Computed values

With DFT (PBEsol), we obtain for the (001) surface plane of barium platinum boride (BaPt4B4) [No. 87] (3.5 Å thick) a surface formation energy of 1.33 J/m2.

With HSE06 hybrid DFT, we obtain for cotunnite-type CaH2 [Pnma] a calculated electronic band gap of 4.06 eV.

Calculations on the (11-20) surface plane of francium potassium hydride (FrK2H3) [No. 164] (8.3 Å thick) with HSE03 yield an electron affinity of 0.85 eV.

Calculations on thallium cadmium antimonide (TlCdSb) [No. 62] with OFR2 yield a DOS within ~0.4 eV of E_F of 0.118 states/eV per atom.

Calculations on a neutral Ge-on-Te antisite in PdGeTe [P213] (24-atom cell, from the pure elements) with rev-vdW-DF2 (remark: doubtful: it includes the strain energy of another functional's geometry) yield an E_form of 0.55 eV.

With PET-MAD-S 1.6 (machine-learned potential), we obtain for zirconium molybdenum tungsten silicide (Zr4Mo3WSi4) [No. 12] a V/N of 17.1 Å³ per atom.

With PBEsol+DMFT, we obtain for calcium vanadium antimonide (CaV3Sb4) [No. 69] a largest lasting magnetic moment of any d shell in the paramagnetic regime of 0.590 μ_B and a maximum equal-time d-shell moment of 2.006 μ_B.

Calculations on the (100) BaPb2F5I surface [No. 129] (6.0 Å thick) with DFT (PBEsol) yield an E_vac − E_VBM of 6.64 eV.

With DFT (PBEsol), we obtain for the La-Rh-Al compound LaRhAl2 [No. 63] a V/N of 19.8 Å³ per atom.

Calculations on a neutral Mo vacancy in MoIrCo3Ni3 [P-4m2] (32-atom cell, from the pure elements) with MACE-MPA-0 (machine-learned potential) yield an E_form of 1.81 eV.

With SOGGA, we obtain for a palladium-for-copper substitution (PdCu) in hafnium copper phosphide (Hf4CuP) [No. 124] (1 out of 4) a DOS within ~0.4 eV of E_F of 0.804 states/eV per atom.

With MEAM (force field), we obtain for the (11-20) surface of CoNi [P-6m2] (3.7 Å film) a surface formation energy of 1.99 J/m2.